- LuGe2TaO8 (I-4), V_Ge^{×} center (site 2 of 2), 24 atoms/cell: LAK calculated gap between filled and empty levels 1.206 eV